DFT results

With GGA-PBEsol, we obtain for In migration by the interstitial mechanism in monoclinic HfO2 (P21/c) (path: the lowest for long-range travel within one plane, charge +3) (remark: a rival form or path lies close; not checked against measurements) a lowest principal value of the migration dipole tensor, P_saddle − ⟨P_ground⟩ with the ground state averaged over its orientations (positive when it dilates the lattice) of 3.5 eV, an intermediate principal value of the saddle-point elastic dipole tensor relative to the orientation-averaged ground state (positive = expansive) of 10.8 eV and a max. principal value of the migration dipole tensor, transition state minus orientational average of the ground state (> 0 for expansion) of 18.0 eV.
Calculations on vacancy-assisted diffusion of substitutional As on Si sites in 4H-SiC (path: the lowest for long-range travel within one plane, charge -2) with HSE (remark: a rival form or path lies close; the supercell may bias an open shell's anisotropy; not checked against measurements) yield a lowest principal value of the migration dipole tensor, P_saddle − ⟨P_ground⟩ with the ground state averaged over its orientations (positive when it dilates the lattice) of -15.6 eV, an intermediate principal value of the saddle-point elastic dipole tensor relative to the orientation-averaged ground state (positive = expansive) of -5.7 eV and a max. principal value of the migration dipole tensor, transition state minus orientational average of the ground state (> 0 for expansion) of 12.4 eV.